Simulation summary

When LaPt3As (I4mm, No. 107) is calculated with DFT-r2SCAN, the interband ε2 averaged over 800–2500 nm is 34.